DFT results

When an O atom (bonded to 2 In, 1 Ga and 1 Zn at 1.85 to 2.41 Å) in amorphous multicomponent oxide with In, Ga and Zn cations in a mole ratio of 2:1:3 (non-defective cell, melt-quench realization 4) is calculated with HSE06 on r2SCAN geometries (remark: such values missed their lab check; a learned potential made the glass), the oxygen-17 quadrupolar coupling C_Q is 2.77 MHz.
We ran r2SCAN on r2SCAN+rVV10 geometries on the reaction Ge-Se + H2S → Ge-SH + H-Se of one molecule with one Ge-Se bond in a-GeSe2 (arithmetic mean across 3 typical bonds) (remark: barely checked against measurements; a learned potential made the glass; probably about 0.2 eV too low, to judge by coupled cluster on molecules) and found that its reaction barrier measured from the molecule's most stable state beside the bond is 0.68 eV.